Computed values

Calculations on AuPdSrSiGe [C2, no. 5] with vdW-DF (remark: doubtful: it includes the strain energy of another functional's geometry) yield an excess enthalpy over a mechanical mixture of I-4m2 SrPdAuSi2 and I-4m2 SrPdAuGe2 of 0.237 meV per atom.